Calculated properties

La2GeBi in Cmcm was studied in r²SCAN+rVV10, where its ⟨q_Bader⟩(La) equals 1.43 e, its ⟨q_Bader⟩(Ge) equals -1.29 e and its ⟨q_Bader⟩(Bi) equals -1.56 e.